Simulation summary

C2H5 on EtCp-precovered Mo(110) (2.3 EtCp/nm²), slab cell with a surface area of 1.75 nm² by RPBE//rev-vdW-DF2 (remark: the same calculation in rev-vdW-DF2 missed its lab check on clean surfaces) → formation energy (against CH4(g) and H2(g)) 2.16 eV